Computed values

Within HSE06 hybrid DFT, the S–vacancy pair (S_Si–Vac_Si) in silicon-I (lowest-energy configuration for each charge state) (remark: the spin is unsure; it may have changed its form) is found to have a (+1/0) transition level above the valence band maximum under -2% biaxial (001) in-plane strain, for the lowest-energy orientation of 0.396 eV and a Fermi level above EV at which the stable charge state changes between +1 and 0, for the lowest-energy defect orientation at -1% strain under uniaxial stress along [110] of 0.479 eV.